DFT results

DFT (r2SCAN) run on Sr3Pt4Cd7 (Immm), (010) surface finished: work function = 3.58 eV
hybrid DFT (HSE06) run on Bi1 Se2 (#12) finished: computed band gap = 1.27 eV
r²SCAN with independent particles and HSE06's gap, where absorption reaches 1 per μm run on SbSe2 (C2/m), gap: HSE06, wavelength: 589, thickness: 500 (remark: by direct transitions alone, 0.18 eV above the indirect gap) finished: photon energy at which absorption reaches 1 per μm = 1.48 eV
r²SCAN+rVV10 run on Cd2 Hg1 S3 (#9) finished: formation energy = -0.59 eV/atom